Simulation summary

* hexagonal Al2C (P63/mmc): r²SCAN zz component of the Al electric-field-gradient tensor in its principal axis system -2.47 ×10²¹ V/m², quadrupole asymmetry parameter for aluminum 0.00, Al NQCC (absolute value) 8.77 MHz, highest pure quadrupole resonance frequency of aluminum 2.63 MHz, zz component of the C electric-field-gradient tensor in its principal axis system 0.66 ×10²¹ V/m², quadrupole asymmetry parameter for carbon 0.00
* hexagonal Sc6ZnSn2 (P-62m): r²SCAN E_f -0.52 eV/atom